formula; case; theory; result
the first transition state in the aqueous oxidation of the Ga-As bond of Ga(OH)2(H2O)-AsH2 (a cluster model of GaAs) by H2O2; "4 further explicit waters, etchant at 1 mol/L, multistep oxidation; at this point: As-O forms, O-O breaks and 2 H transfers"; B3LYP-D4/C-PCM; "Ga-As bond distance (bond to the leaving group) 2.430 angstrom; magnitude of the unstable-mode frequency 542 1/cm"
Int2 (Ga(OH)2(H2O)-AsH2 + H3PO4, Ga–As cleavage, GaAs cluster model, aq.); "3 further explicit waters, etchant at 1 mol/L, a path on which the metal first binds the new group; at this point: with the bond whole and a new group other than water on the metal"; B3LYP-D4/C-PCM; Ga-As bond distance (bond to the leaving group) 2.450 angstrom
the first transition state in the aqueous cleavage of the Ga-As bond of Ga(OH)2(H2O)-AsH2 (a cluster model of GaAs) by acid hydrolysis with H3O⁺; "1 further explicit water, etchant at 1 mol/L, hydrolysis; at this point: H transfer"; B3LYP-D4/C-PCM; "Ga-As bond distance (bond to the leaving group) 2.430 angstrom; magnitude of the unstable-mode frequency 1060 1/cm"